Computed values

compound	space group	system	method	remark	result	measured
Ru$_{3}$Mo	Pmm2, no. 25	-	DFT (r2SCAN)	-	atomic volume 14.0 Å^3/atom	-
PdPt5Ag2	Immm	+1.6% uniaxial strain along [001]	DFT (r2SCAN)	-	calculated band-gap energy 0.00 eV	-
orthorhombic BaPdSiGe₂	Fmm2	-	SevenNet-0 (machine-learned potential)	-	atomic volume 21.5 Å^3/atom	-
AgPtLu$_{2}$	P4/mmm, no. 123	-	DFT-PBEsol	-	atomic volume 20.4 Å^3/atom	-
γ-H$_{4}$NBr	P4/nmm, no. 129	-	PET-OMAD-S+D3(BJ) (machine-learned potential)	without LO-TO splitting	highest-frequency Γ mode without LO–TO splitting 3109 cm^-1	H4NBr (phase II, disordered cubic (CsCl type), P-43m): highest zone-centre phonon = 3135 cm⁻¹ (single crystal, 300 K, F2 N-H stretch (nu3), highest Raman-active fundamental, Raman scattering)
SnAs	C2/m, no. 12	-	SCAN+rVV10	-	E$_{form}$ -0.03 eV/atom	-
α-O	C2/m, no. 12	under an applied pressure of 4.5 GPa	PBEsol+D3(BJ)	-	net spin moment 1.00 μB per atom	-
ordered Zn$_{0.5}$Cd$_{0.5}$Te	P-4m2, no. 115	-	DFT (r2SCAN)	-	atomic volume 31.8 Å^3/atom	-
ordered Al$_{0.5}$In$_{0.5}$N	P-4m2, no. 115	+1% strain applied along the [100] axis	hybrid DFT (HSE06)	-	calculated minimum vertical band gap 2.213 eV	Al0.5In0.5N (alloy, wurtzite, P63mc): optical gap = 2.56 eV (film, sputtered on sapphire, degenerate n-type 10^20-10^21 cm-3, Burstein-Moss shifted)
triclinic In₂AlGaB₂N₆	P1	-	DFT (r2SCAN)	-	atomic volume 11.2 Å^3/atom	-
Mg3Sc4Ru	P4/mmm	-	SOGGA11	-	E$_{form}$ -0.21 eV/atom	-
Ir$_{3}$Ru$_{3}$MoTa	P-6m2, no. 187	-	PET-OMAD-S (machine-learned potential)	-	wavenumber of the lowest-lying optical phonon at the Brillouin zone centre (negative if imaginary) 107.2 cm^-1	-
Ta$_{2}$SrS$_{5}$O	Cm, no. 8	+1% strain applied along the [001] axis	DFT-PBEsol	-	wavenumber of the lowest-lying optical phonon at the Brillouin zone centre (negative if imaginary) -39.35 cm^-1	-
TaNbS$_{3}$Te	P3m1, no. 156	-	DFT (LDA)	-	atomic volume 19.9 Å^3/atom	-
Ga$_{2}$CoNb	P4/mmm, no. 123	-1% strain applied along the [100] axis	HSE12s	doubtful	energy relative to the unstrained structure 0.899 meV/atom; applied uniaxial stress (σ > 0 for tension) -1.763 GPa	-
sphalerite-type CdTe	-	under an applied pressure of 4 GPa	DD-r²SCANH	-	calculated band-gap energy 2.00 eV	CdTe (F-43m): band gap = 1.4 eV (p-type electrode)